DFT results

compound; method; remark; density [g/cm³]; Young's modulus [GPa]; mean coordination of the cations; mean bond length [Å]; formation energy [eV/atom]
41.6Nb2O5·54TiO2·4.4Ta2O5 glass; r2SCAN+rVV10; a learned potential made the glass; 4.563; 99.9; 5.70; 1.956; -3.01
Hf0.63Al0.37O0.726N0.726 glass; r2SCAN+rVV10; a learned potential made the glass; 7.944; 170; 5.17; 2.044; -2.51